ZnTiI6 [R-3] by LDA -> average electron effective mass 1.05 m_e
MgHgZn3Se5 [R3m] by PBE -> average electron effective mass 0.06 m_e
MoSSe [P-6m2], shear strain of +6.75% between the [11-20] and [1-100] directions by PBE+D3(BJ) -> average electron effective mass 0.65 m_e
K2CaC2O6 [R-3m], +3% strain applied along the [1-100] axis by PBEsol+D3 -> average electron effective mass 1.17 m_e